Calculations on PbSnSSe in R3m with PET-MAD-S 1.6 (machine-learned potential) yield a cell volume per atom of 27.1 Å^3/atom.
Calculations on Sn$_{2}$ZrSiGe$_{4}$ in Pm, no. 6 with PBEsol yield a cell volume per atom of 26.7 Å^3/atom.